crystal & space group & system & method & result \\
\hline
ordered Cd₀.₂₅Zn₀.₇₅S (010) surface & Cm & 9.6 Å slab & DFT (r2SCAN) & valence band maximum below the vacuum level 6.32 eV \\
ZrTi₅ & P-62m & - & DFT-PBEsol & volume 17.7 Å³ per atom \\